Computed values

When the Cl-Zn pair (Cl_{O}–Zn_{Al}) in sapphire (Al2O3) (ground-state structure at each charge state q) is calculated with DD-r²SCAN (remark: not checked against measurements), the defect relaxation volume in charge state +1 at E_F = E_VBM is 17.4 Å^3 and the ΔV_rel (q = +1, E_F = E_C) is 25.4 Å^3.
We ran rev-vdW-DF2 on the reaction Rh(CH2CHCHCH2)(Cp)* + O* → Rh(CH2CHCCH2)(Cp)* + OH* on Rh(211) precovered with 7.9 O per nm² (supercell area of 1.78 nm²) (remark: this method missed its lab check on clean surfaces' barriers; the barrier may be too high, as the path starts above the reactants' lowest state; the layer rearranges into a higher form than its reference, and a lower one may exist; the clean surface's cell may differ in width; it binds differently on the clean surface) and found that its TS energy shift, covered minus clean surface, gas-referenced is 3.13 eV.
We ran HSE06-D3//r²SCAN+rVV10 on BF3 on F-functionalized α-cristobalite SiO2(101) (4.9 F per nm²) (coverage 0.61 × 10¹⁴ cm⁻², molecular state) (remark: not checked against measurements) and found that its adsorption energy (negative if bound) is -0.21 eV.
We ran r²SCAN with semicore states on a Ga atom (bonded to 5 O at 1.89 to 2.02 Å) in amorphous In-Ga-Zn oxide (In:Ga:Zn = 2:3:1) (defect-free, quenched sample 3) (remark: such values missed their lab check; a learned potential made the glass) and found that its ⁷¹Ga NMR quadrupolar coupling parameter C_Q is 16.1 MHz.
When aqueous-phase scission of the indium–arsenic bond in In(OH)2(H2O)-AsH2 (a molecular model for InAs) by the OH⁻ ion (+2 explicit H2O, [etchant] = 1 mol/L, alternative to the lowest-barrier path, hydrolytic) is calculated with LC-ωPBE-D3(BJ)/SMD//B3LYP-D4 (remark: this method missed its lab check; a structure keeps a stray imaginary mode; the vibrations don't confirm a saddle; the metal has fewer neighbors than in many solids, so may react far more easily than its film; the metal may hold too few waters; ωB97M-V's barriers on metals are below measured ones), the activation free energy at 25 °C (largest rise from the reactants or any earlier minimum) is 116.6 kJ mol⁻¹.
When monoclinic (P21/c) Hf0.25Zr0.75O2 with Ba on 6.25% of the cation sites and compensating vacancies on 3.12% of the O sites (stress-free, one quasi-random Zr23Hf7Ba2O62 cell) is calculated with r²SCAN+rVV10, the average bond distance of Ba to its bonded neighbors is 2.572 Å and the average bond distance of Hf to its bonded neighbors is 2.129 Å.
We ran HSE06 on r²SCAN geometries on an O atom (bonded to 1 Ga and 3 Zn; 3.26 Å from the defect) at interstitial H (charge -1; as H on metal; nearest metals Zn at 1.6 Å, Ga at 2.9 Å, Zn at 3.0 Å, Zn at 3.2 Å and Ga at 3.4 Å) in gallium zinc oxide (amorphous, 1 Ga per 2 Zn) (remark: such values missed their lab check; a learned potential made the glass; usually not the lowest form at this charge) and found that its ¹⁷O quadrupole coupling constant (C_Q) is 3.19 MHz.
When an O atom (bonded to 4 Zn; 3.15 Å from the defect) at an O vacancy (charge +2; the missing O was bonded to 5 Zn; nearest metals Zn at 2.0 Å, Zn at 2.1 Å, Zn at 2.1 Å, Zn at 2.5 Å and Zn at 2.5 Å) in indium zinc oxide (amorphous, 1 In per 2 Zn) is calculated with DFT-r2SCAN (remark: such values missed their lab check; a learned potential made the glass; includes a lasting rearrangement of the glass), the ¹⁷O quadrupole coupling constant (C_Q) is 2.65 MHz and the asymmetry parameter η of the electric field gradient tensor is 0.86.
When an In atom (bonded to 5 O; 3.96 Å from the defect) at interstitial H (charge -1; as H on metal; nearest metals Ga at 1.6 Å, Zn at 1.8 Å, In at 2.5 Å, Zn at 2.7 Å and Ga at 3.1 Å) in amorphous 4:1:1 indium-gallium-zinc oxide is calculated with LAK on r²SCAN geometries (remark: such values missed their lab check, which had only other elements; a learned potential made the glass; usually not the lowest form at this charge; includes a lasting rearrangement of the glass), the quadrupole coupling constant C_Q of ¹¹⁵In is 248 MHz.
When the gas-phase silylation Ni(dmap)2 + SiH2Cl2 → Ni(SiHCl2)(dmap) + Hdmap (Hdmap: 1-dimethylamino-2-propanol, dmap: 1-dimethylamino-2-propoxide) is calculated with ωB97X-D3(BJ), the newly formed H–O bond distance in product 2 is 0.97 Å and the BO_Mayer(H–O) of the new bond in product 2 is 0.96.
When WF6 adsorbed on bare TiC(100) (coverage 0.82 per nm², intact) is calculated with rev-vdW-DF2 (remark: at best metastable, as a reacted form is lower in r2SCAN+rVV10), the shortest W-C bond length between adsorbate and surface is 2.05 Å.
We ran r²SCAN+rVV10 on the reaction Zn-O + CH3OH → Zn-OCH3 + H-O of one molecule with one Zn-O bond in amorphous Zn2SiO4 (at one 1.94 Å bond picked for a low transition state, with the attacked Zn bonded to 4 O, and the leaving O to 1 Si and 2 Zn at angles of 91° and 164° to the bond) (remark: a learned potential made the glass; other bonds change too; rough, as the saddle's unstable mode wasn't resolved; the attacked bond doesn't fully break; counted from a lower form of the glass) and found that its ΔE_ZPE at the TS (vs. free gas + empty glass) is 0.01 eV.
We ran DFT-r2SCAN on an O atom (of a hydroxyl; neighbours Ga at 1.99 Å (which has 6 O), In at 2.13 Å (4 O); H at 0.987 Å; 0.99 Å from the defect) at interstitial H (charge -1; as a hydroxyl; nearest metals Ga at 2.7 Å, Ga at 2.7 Å, In at 2.8 Å, In at 2.8 Å and Ga at 3.2 Å) in indium gallium oxide (amorphous, 3 In per 1 Ga) (remark: not checked against measurements; a learned potential made the glass; metals trap two of the electrons, and in HSE06 such forms are almost never as stable as charge +1; includes a lasting rearrangement of the glass; without the cell's charged background, about 0.2 eV higher per unit of positive charge; with the core hole its sign may differ) and found that its initial-state O 1s core-level binding energy shift relative to the O average in the defect-free film is -0.35 eV and its initial-state O 1s core-level shift (CLS) from the same atom's binding energy in the pristine structure is 0.09 eV.
When the aqueous-phase reaction Ti(OH)3-OTi(OH)3 + H2C2O4 breaking the Ti-O bond (cluster model of TiO2) (with 3 extra explicit water molecules and 1 M etchant, route where the new group first attaches to the metal) is calculated with ωB97M-V/SMD//B3LYP-D4 (remark: this method missed its lab check; the change with temperature is unreliable; the metal has fewer neighbors than in many solids, so may react far more easily than its film; the metal may hold too few waters; ωB97M-V's barriers on metals are below measured ones; forms with a further bridge, which can be much lower, were left out), the activation free energy at 80 °C (largest rise from the reactants or any earlier minimum) is 51.4 kJ mol⁻¹ and the base-10 logarithm of the per-bond Eyring rate in s⁻¹ at 80 °C and an etchant concentration of 1 mol L⁻¹ is 5.3.
When Hf on Ge's site next to P on Ge's site in α-quartz GeO2 (P3121) (charge +1, C1 symmetry, local vibrational mode: the 2nd highest of 9, mainly a stretch of O-P) is calculated with RPBE at r²SCAN's lattice (remark: its lab check passed, but had no case like this), the harmonic vibrational frequency is 1038 cm-1.
We ran DFT-r2SCAN on an interstitial Mn atom in amorphous hydrogenated silicon nitride, a-SiN:H, containing 20 at.% H (lowest-energy site per supercell, averaged over supercells) (remark: not checked against measurements; the glass is a bond-switching model; the guest binds to a flaw of the glass in some cells; inside a band) and found that its ε(+2/+3) − E_v is -0.54 eV.
We ran LAK on r²SCAN geometries on an O atom (bonded to 3 Ga at 1.85 to 1.95 Å) in gallium zinc oxide (amorphous, 2 Ga per 1 Zn) (melt-quench model no. 7, without defects) (remark: such values missed their lab check; a learned potential made the glass) and found that its ¹⁷O quadrupole coupling constant (C_Q) is 4.98 MHz.
We ran RPBE//rev-vdW-DF2 on the reaction Pt(Cp)* + O* → Pt(cyclo[CCHCHCHCH])* + OH* on Pt(111) and found that its activation energy E_a (reference: reactants adsorbed separately) is 1.71 eV.
When an O atom (bonded to C) of intact adsorbed CO on hydroxylated monoclinic ZrO2(-111), with 4.5 bridging OH per nm² (coverage 0.75 per nm²) is calculated with r²SCAN ΔSCF on r²SCAN+rVV10 geometries (remark: its lab check passed, but had no case like this; less sure, as electrons probably drifted into a level that the hole pulls down), the O 1s binding energy (referenced to the vacuum level of the adsorbate-free surface, calibrated to one measured line) is 540.25 eV, the binding energy offset of the oxygen 1s photoemission peak from the substrate's own peak is 5.59 eV and the final-state contribution to the O 1s core-level shift relative to the substrate peak is 1.55 eV.
When an O atom (of a hydroxyl; neighbours In at 2.11 Å (which has 5 O), In at 2.25 Å (4 O), In at 2.46 Å (5 O); H at 1.027 Å; 1.03 Å from the defect) at interstitial H (charge -1; as a hydroxyl; nearest metals In at 2.5 Å, In at 2.7 Å, In at 2.8 Å, In at 2.9 Å and In at 2.9 Å) in amorphous In2O3 is calculated with HSE06 on r²SCAN geometries (remark: such values missed their lab check; a learned potential made the glass; it may ionize in a larger cell; metals trap two of the electrons, and in HSE06 such forms are almost never as stable as charge +1; includes a lasting rearrangement of the glass; the sign means little, as η is near 1), the ¹⁷O quadrupole coupling constant (C_Q) is -3.21 MHz and the asymmetry parameter η of the electric field gradient tensor is 0.89.
We ran r²SCAN molecular dynamics on one impact of a neutral 25 eV Ar atom on initially bare monoclinic HfO2(-111), after adding 10.7 HF per nm² (θ = 0°, aim point 0.1 Å from the topmost Hf atom, impact parameters 1.08 Å to F at 1.5 Å above the top and 1.79 Å to F at 0.9 Å above the top, T = 0 K, depth positive below the host's topmost atom and negative above) (remark: one trajectory, not a mean) and found that its distance between the projectile and the closest atom at time 44 fs is 2.13 Å, its distance between the projectile and the closest atom at time 57.5 fs is 2.90 Å, its distance between the projectile and the closest atom at time 71 fs is 3.55 Å and its distance between the projectile and the closest atom at time 83.6 fs is 4.10 Å.
When the fcc Ir Σ9 (221)[1-10] symmetrical tilt grain boundary containing Ru (substituted for Ir, areal solute concentration 2.25 atoms/nm²) is calculated with PBEsol + SOC + Landauer transport (remark: the same calculation in r2SCAN missed its lab check on pure metals' clean boundaries; may not be converged), the RA_doped − RA_clean is 0.021 fΩ m², the ASR (area-specific resistance) is 0.693 fΩ m², the mean electron reflection probability is 56.5 % and the ballistic Landauer conductance per unit area is 0.8149 ×10¹⁵ S/m².
When copper interstitial close to the amorphous Al2O3/amorphous InGaZn4O7 interface (depth of 1.8 Å in amorphous Al2O3 from interface 1, 4 O neighbor(s) in charge state +3, 4 O neighbor(s) in charge state +1) is calculated with TASK (remark: one site in one model; one charge is only metastable; the glass itself may hold the carrier; not converged with the cell's size; the same calculation in HSE06 missed its lab check), the ε(+3/+2) − E_VBM, a-InGaZn4O7 is -0.32 eV.
We ran DFT-r2SCAN on a free-standing (101) slab, 0.75 nm thick, of CuAl2 (I4/mcm, #140) (12-atomic-layer slab, Al-terminated on both sides, unrelaxed spacing of 0.34 Å to the subsurface Cu layer, ordered F adlayer (4.3 atoms/nm²) on the top surface, T = 300 K, transport along [1-1-1], projected onto atomic spheres) and found that its fraction of the ballistic conductance carried by the adsorbed F atoms is 1.9 %, its fraction of the ballistic conductance carried by layer 1 from the top (Al) is 4.2 %, its fraction of the ballistic conductance carried by layer 2 from the top (Cu) is 13.2 %, its fraction of the ballistic conductance carried by layer 3 from the top (Al) is 5.0 %, its fraction of the ballistic conductance carried by layer 4 from the top (Al) is 5.2 % and its fraction of the ballistic conductance carried by layer 5 from the top (Cu) is 12.4 %.
When Co migration along the hcp Ru (10-13)[1-210] symmetric tilt GB is calculated with DFT-PBEsol (remark: the same calculation in r2SCAN missed its lab check), the segregation energy from the energetically most favorable site in bulk ruthenium (negative if exothermic) is -0.27 eV.
When B on Si's site next to B on Si's site in 3C-SiC (F-43m) (3C polytype, charge -1, Cs symmetry, local vibrational mode: the 3rd highest of 4, mostly of atoms other than the defect's B and B, in a phonon gap) is calculated with DFT-r2SCAN (remark: its lab check passed, but had no case like this), the harmonic isotope shift for ¹¹B → ¹⁰B at both B atoms of the defect is 2.5 cm-1.
We ran DFT-r2SCAN on a free-standing 0.56 nm diameter [110] nanowire of Al3Zr (I4/mmm) (D023 structure, 8 atoms per repeat, as Al6Zr2, 300 K, current along the wire) (remark: not checked against measurements; partly reconstructed from the ideal cut; magnetic here, unlike the bulk, perhaps spuriously) and found that its ballistic conductance at E − E_F = -0.2 eV is 2.95 G₀, its ballistic conductance at E − E_F = -0.1 eV is 2.50 G₀, its ballistic conductance at E − E_F = +0.1 eV is 2.03 G₀ and its ballistic conductance at E − E_F = +0.2 eV is 2.48 G₀.
We ran r²SCAN+rVV10 on a ZrSSe/HfSe2 stack with the upper layer slid 1/6 of the long diagonal away from AbC CbA stacking, ZrSSe uppermost in Se-Zr-S order from the bottom (ABC notation read from the bottom, anion planes capitalized, common strained lattice, AbC AcB reached at 1/3) (remark: not checked against measurements) and found that its stacking energy with respect to AbC AcB is 41.33 meV per unit cell, its interlayer spacing d (between the facing atomic planes) is 3.485 Å and its potential step (top vacuum minus bottom vacuum) is 60.1 mV.
When antipolar orthorhombic (Pbca) ZrO2 with Sc on 6.25% of the cation sites and Mo on 3.12% of the cation sites (stress-free, one quasi-random Zr29Sc2MoO64 cell) is calculated with r²SCAN+rVV10, the average AIM (Bader) charge of Sc is 2.14 e, the average AIM (Bader) charge of Zr is 2.69 e, the average AIM (Bader) charge of Mo is 2.85 e and the average AIM (Bader) charge of O is -1.33 e.
When an O atom (neighbours In at 2.00 Å (which has 6 O), In at 2.10 Å (6 O), In at 2.10 Å (5 O); 3.4 Å from the defect) at an O vacancy (charge 0; the missing O was bonded to 2 In and 2 Zn; nearest metals Zn at 1.6 Å, In at 1.7 Å, In at 2.4 Å, Zn at 2.4 Å and Zn at 3.7 Å) in amorphous 2:1:3 indium-gallium-zinc oxide (1 eV broadening, energies calibrated against the measured ZnO peak) is calculated with r²SCAN with a full core hole (remark: such values missed their lab check; a learned potential made the glass), the X-ray absorption onset E_onset at the O K edge (0.25 Mb criterion) is 531.32 eV, the centre of gravity of the oxygen K-edge X-ray absorption spectrum over 528–548 eV is 538.34 eV, the E_peak (O K-edge XAS, peak 1 of 2) is 532.8 eV and the energy of the 2nd of 2 maxima in the oxygen K-edge X-ray absorption spectrum is 539.6 eV.
When Sc on Al's site next to Y on Al's site in wurtzite AlN (P63mc) (in its lowest form at each charge) is calculated with DFT-HSE06 (remark: the pair may not be bound; a charge isn't stable at this strain; not checked against measurements), the (+1/0) charge transition level above the VBM at +2% biaxial strain in the (001) plane is -0.092 eV.
We ran RPBE on r²SCAN geometries on Sn on Si's site in TiSi2 (Cmcm) (the lowest of the inequivalent sites, rich limits set by the pure elements or spontaneous vacancies, ignoring other compounds) (remark: not checked against measurements) and found that its solution energy of Sn under Ti-rich conditions, relative to bulk Sn is 0.65 eV and its solution energy of Sn under Si-rich conditions, relative to bulk Sn is 1.34 eV.